| Formula | Space group | Case | Theory | Shortest carbon-rhodium distance [Å] |
|---|---|---|---|---|
| Rh | Fm-3m, No. 225 | Al_Rh-C_i pair, 3.36 Å pair in a 108-site cell, 3 host atoms common to both first shells, C–Rh coordination number 6 | r2SCAN | 1.99 |